DFT results

O vacancy with one H inside, in amorphous InTaO (cation ratio In:Ta = 5:1), mean over sites / DD-PBE0 + transition-state theory with r²SCAN prefactors (remark: a learned potential made the glass; not checked against measurements; in r2SCAN it would probably ionise first at some sites) / base-10 logarithm of the transition-state-theory rate (per second) for metal-bound H to hydroxyl conversion over the lowest barrier, q = +1, 100 °C: -2.3 / base-10 logarithm of the transition-state-theory rate (per second) for metal-bound H to hydroxyl conversion over the lowest barrier, q = +1, 250 °C: 2.1 / base-10 logarithm of the transition-state-theory rate (per second) for metal-bound H to hydroxyl conversion over the lowest barrier, q = +1, 400 °C: 4.6
a-In-W-O (In:W = 14:1) containing an H_i defect, mean over sites / r²SCAN + transition-state theory (remark: a learned potential made the glass; not checked against measurements; in r2SCAN it would probably ionise first at most sites) / log10 of the jump rate in Hz at 100 °C, lowest-barrier H hop between metal neighbours, charge state -1: 0.9 / log10 of the jump rate in Hz at 250 °C, lowest-barrier H hop between metal neighbours, charge state -1: 4.4 / log10 of the jump rate in Hz at 400 °C, lowest-barrier H hop between metal neighbours, charge state -1: 6.4
substitutional chlorine impurity (Cl_O) in amorphous InGaZnO₄, mean over sites / HSE06 (relaxed in HSE06) + transition-state theory with r²SCAN prefactors (remark: a learned potential made the glass; not checked against measurements; a lower hop is often missed; one hop doesn't show how mobile it is) / lg of the lowest-barrier Cl migration-hop rate in s⁻¹, charge +1, at 100 °C: -10.1 / lg of the lowest-barrier Cl migration-hop rate in s⁻¹, charge +1, at 250 °C: -3.4 / lg of the lowest-barrier Cl migration-hop rate in s⁻¹, charge +1, at 400 °C: 0.3
V_O + H, one H captured by an O vacancy, in amorphous InGaSnZnO (In:Ga:Sn:Zn = 2:1:1:2), mean over sites / HSE06 + transition-state theory with r²SCAN prefactors (remark: a learned potential made the glass; not checked against measurements; in r2SCAN it would probably ionise first at some sites) / base-10 logarithm of the transition-state-theory rate (per second) for metal-bound H to hydroxyl conversion over the lowest barrier, q = +1, 100 °C: -3.4 / base-10 logarithm of the transition-state-theory rate (per second) for metal-bound H to hydroxyl conversion over the lowest barrier, q = +1, 250 °C: 1.3 / base-10 logarithm of the transition-state-theory rate (per second) for metal-bound H to hydroxyl conversion over the lowest barrier, q = +1, 400 °C: 3.9
interstitial F in amorphous In-Ga-Zn oxide (In:Ga:Zn = 2:3:1), mean over sites / HSE06 (relaxed in HSE06) + transition-state theory with r²SCAN prefactors (remark: a learned potential made the glass; not checked against measurements; a lower hop is often missed; one hop doesn't show how mobile it is) / lg of the lowest-barrier F migration-hop rate in s⁻¹, charge -1, at 100 °C: -2.0 / lg of the lowest-barrier F migration-hop rate in s⁻¹, charge -1, at 250 °C: 2.3 / lg of the lowest-barrier F migration-hop rate in s⁻¹, charge -1, at 400 °C: 4.6
a-In-Zn-O (In:Zn = 5:1) containing an F_i defect, mean over sites / HISS + transition-state theory with r²SCAN prefactors (remark: a learned potential made the glass; not checked against measurements; a lower hop is often missed; one hop doesn't show how mobile it is) / lg of the lowest-barrier F migration-hop rate in s⁻¹, charge -1, at 100 °C: -1.2 / lg of the lowest-barrier F migration-hop rate in s⁻¹, charge -1, at 250 °C: 2.8 / lg of the lowest-barrier F migration-hop rate in s⁻¹, charge -1, at 400 °C: 5.0
F_O defect in a-In-Ga-O (In/Ga = 3/1), mean over sites / r²SCAN + transition-state theory (remark: a learned potential made the glass; not checked against measurements; a lower hop is often missed; one hop doesn't show how mobile it is) / lg of the lowest-barrier F migration-hop rate in s⁻¹, charge +1, at 100 °C: -10.7 / lg of the lowest-barrier F migration-hop rate in s⁻¹, charge +1, at 250 °C: -3.8 / lg of the lowest-barrier F migration-hop rate in s⁻¹, charge +1, at 400 °C: -0.1
F on O's site in amorphous In-Ga-Zn oxide (In:Ga:Zn = 1:4:1), mean over sites / DD-PBE0 + transition-state theory with r²SCAN prefactors (remark: a learned potential made the glass; not checked against measurements; a lower hop is often missed; one hop doesn't show how mobile it is) / lg of the lowest-barrier F migration-hop rate in s⁻¹, charge +1, at 100 °C: -9.0 / lg of the lowest-barrier F migration-hop rate in s⁻¹, charge +1, at 250 °C: -2.7 / lg of the lowest-barrier F migration-hop rate in s⁻¹, charge +1, at 400 °C: 0.7
fluorine interstitial defect in amorphous In-Ga-Zn oxide of metal composition In:Ga:Zn = 5:1:6, mean over sites / HISS + transition-state theory with r²SCAN prefactors (remark: a learned potential made the glass; not checked against measurements; a lower hop is often missed; one hop doesn't show how mobile it is) / lg of the lowest-barrier F migration-hop rate in s⁻¹, charge -1, at 100 °C: -0.4 / lg of the lowest-barrier F migration-hop rate in s⁻¹, charge -1, at 250 °C: 3.5 / lg of the lowest-barrier F migration-hop rate in s⁻¹, charge -1, at 400 °C: 5.6
(N₂)_i in amorphous In–Ga–Zn–O (In:Ga:Zn = 2:2:1), mean over sites beside voids / DD-PBE0 + transition-state theory with r²SCAN prefactors (remark: a learned potential made the glass; not checked against measurements; a lower hop is often missed; one hop doesn't show how mobile it is) / log10 rate of the lowest-barrier N₂ diffusion hop, in s⁻¹, charge state 0, T = 100 °C: -4.4 / log10 rate of the lowest-barrier N₂ diffusion hop, in s⁻¹, charge state 0, T = 250 °C: 0.5 / log10 rate of the lowest-barrier N₂ diffusion hop, in s⁻¹, charge state 0, T = 400 °C: 3.1
interstitial F in amorphous In-Ga-Zn oxide (In:Ga:Zn = 2:1:2), mean over sites / HSE06 (relaxed in HSE06) + transition-state theory with r²SCAN prefactors (remark: a learned potential made the glass; not checked against measurements; a lower hop is often missed; one hop doesn't show how mobile it is) / lg of the lowest-barrier F migration-hop rate in s⁻¹, charge -1, at 100 °C: 2.6 / lg of the lowest-barrier F migration-hop rate in s⁻¹, charge -1, at 250 °C: 5.6 / lg of the lowest-barrier F migration-hop rate in s⁻¹, charge -1, at 400 °C: 7.3
oxygen interstitial defect in amorphous In-Ga-Zn oxide of metal composition In:Ga:Zn = 1:3:2, mean over sites / DD-PBE0 + transition-state theory with r²SCAN prefactors (remark: a learned potential made the glass; not checked against measurements; it may sooner change its charge at most sites; a lower hop is often missed) / log10 ν for the lowest-barrier O–O bond handover to another pair of O, ν in s⁻¹, q = 0, at 100 °C: -7.8 / log10 ν for the lowest-barrier O–O bond handover to another pair of O, ν in s⁻¹, q = 0, at 250 °C: -1.8 / log10 ν for the lowest-barrier O–O bond handover to another pair of O, ν in s⁻¹, q = 0, at 400 °C: 1.5